Calculated properties

Task: estimate the r2SCAN result for nitrogen incorporated in place of oxygen in an amorphous InGaZnO4 network quenched at 270 kelvin per picosecond (at an O site originally bonded to Zn at 1.93 Å, In at 2.06 Å, In at 2.13 Å, Fermi level at the conduction band minimum, against ½N2 and ½O2) (remark: a learned potential made the glass; not checked against measurements, and a related check on crystals missed; one site in one model; includes a lasting rearrangement of the glass).
Answer: formation energy (charge +1) 5.40 eV

Task: estimate the r²SCAN+rVV10 result for iPrOH adsorbed on α-cristobalite SiO2(101) with 4.9 single silanols per nm² (coverage 0.61 per nm², intact).
Answer: net Bader charge on the adsorbate 0.05 e and vacuum level shift on adsorption -0.42 eV